A La substitutional on Hf (La$_\text{Hf}$) in ferroelectric orthorhombic hafnia (charge +1, spin 1, about C1 symmetry, nucleus: Hf with 7 O at 2.02 to 2.23 Å, 2.19 Å from the atom with the most spin) was studied in DFT-HSE06 (remark: a lower, rearranged state exists; the defect's images may have set the spin's place; the electron may be partly the host's own), where its integrated spin magnetization in the atom's Voronoi volume equals -0.019 electrons, its s-orbital spin population in the atom's PAW sphere equals -0.001 electrons, its integrated p spin density inside the atomic PAW sphere equals -0.001 electrons and its N$_d$↑ − N$_d$↓ in the atom's PAW sphere equals -0.018 electrons.
The band of the rock of CH3 bonded to Si (the lower in wavenumber of 2 such; one mode per cell) at the reacting site after the step N-H* + SiMe3(NMe2) → N-SiMe2(NMe2)* + CH4 on β-Si3N4(0001) with 6.0 NH2 and 6.0 NH per nm² (1.5 nm² cell) was studied in rev-vdW-DF2 (remark: such values missed their lab check in r2SCAN+rVV10; the product may have lower forms), where its vibrational frequency in the harmonic approximation equals 735 cm^-1.